Computed values

compound & system & theory & remark & pre-reaction complex (PRC) formation energy from the free gas molecule and the empty glass host [eV] \\
\hline
a-Si:H (10% H, H$_{12}$Si$_{108}$ cell) & reaction Si-H + NH3 → Si-NH2 + H2 of one molecule with one Si-H bond, one 1.51 Å bond taken for a low-energy product, attacked Si (1 H and 3 Si neighbours) and leaving H (1 Si neighbours) & r2SCAN+rVV10 & not checked against measurements; a learned potential made the glass; some cells of the glass have a lower form & -0.01 \\